Computed values

1. Fe3GaGe2 [P6/mmm]: r2SCAN net spin moment 0.0 μ_B/atom
2. Ga3Al8BP12 [P1]: B3LYP net spin moment 0.0 μ_B/atom
3. TlSbO2 [C2/c]: rev-vdW-DF2 net spin moment 0.0 μ_B/atom
4. Ba5Bi2O2 [Pnma]: r2SCANh net spin moment 0.0 μ_B/atom
5. Ni3Si4 [R-3m]: r2SCAN net spin moment 0.0 μ_B/atom
6. Cu3MgFe2O8 [R-3m]: r2SCAN+U+rVV10 net spin moment 0.4 μ_B/atom
7. Mg8ZnN6 [C222]: HSE06 net spin moment 0.0 μ_B/atom
8. Sr3AgSn2 [Pnma]: r2SCAN net spin moment 0.0 μ_B/atom
9. BaMg3Cd8Te12 [P1]: HSEsol net spin moment 0.0 μ_B/atom
10. Ti5NbC5 [C2/m]: r2SCAN net spin moment 0.0 μ_B/atom
11. Mn3Ga2O8 [C2/m]: r2SCAN net spin moment 0.0 μ_B/atom
12. Pa15SbN16 [Im-3m]: PBEsol net spin moment 0.0 μ_B/atom
13. CsYCdSe3 [Cmcm]: HSE06+D3 net spin moment 0.0 μ_B/atom
14. Ag3SnP7 [P21/m]: r2SCAN net spin moment 0.0 μ_B/atom
15. Ce2FeIr3 [R-3m]: r2SCAN net spin moment 0.3 μ_B/atom
16. stannite Ag2CdGeSe4: r2SCAN net spin moment 0.0 μ_B/atom
17. Mg3FeO4 [C2/m]: r2SCAN+U+rVV10 net spin moment 0.0 μ_B/atom
18. In4SnSe4 [Pa-3]: HSE06+D3 net spin moment 0.0 μ_B/atom
19. Sr7CaSn8F48 [Fm-3m]: r2SCAN0 net spin moment 0.0 μ_B/atom
20. K2BaTa2O7 [I4/mmm]: r2SCAN+rVV10 net spin moment 0.0 μ_B/atom
21. Ta2Nb [P-3m1]: r2SCAN net spin moment 0.0 μ_B/atom
22. Cu2VO3(AsO4) [Cm]: r2SCAN+U+rVV10 net spin moment 0.0 μ_B/atom
23. Pd5Au3 [Cmmm]: r2SCAN net spin moment 0.0 μ_B/atom
24. CaPdCu [Pnma]: r2SCAN net spin moment 0.0 μ_B/atom